Computed values

Within r2SCAN+rVV10//rev-vdW-DF2, cyclo[CCHCHCHCH]* → CHCHCHCHC* on Ru(10-15) (remark: not checked against measurements) is found to have a Δ<sub>r</sub>E for separately adsorbed species of -0.16 eV.